DFT results

| crystal | symmetry | system | theory | density of states within about 0.4 eV of the Fermi energy [states/eV per atom] |
|---|---|---|---|---|
| Ti6Ni7Al16 | Fm-3m | - | DFT (LDA) | 0.440 |
| Sc2Cu2Bi | P4/mbm | neutral Bi vacancy (V(Bi)), 30-atom supercell | DFT-PBEsol | 0.646 |
| Sr3In11 | C2/m | La substituting for Sr (12-fold site), 1 in 6 | rMS-RPBEl | 0.368 |
| Ca3Mg2Al7 | C2/m | Hg substitutional on Al (Hg(Al)) (6-fold site), 1 out of 21 | DFT-PBEsol | 0.429 |